Computed values

Calculations on AlGa₃Te₂SSe in Cm with GW (G0W0 from PBEsol) yield a calculated energy gap of 1.31 eV.
With MS-B86bl, we obtain for a sheet of Ti2PdS6 in P-1 (2 layers) a calculated energy gap of 0.42 eV.
Calculations on the (11-20) surface of MgPbF6 in R-3 (10.6 Å film) with HSE12 yield a calculated energy gap of 5.26 eV.
Calculations on ZnCdHg8S4Se6 in C222 with HSE06 yield a calculated energy gap of 0.28 eV.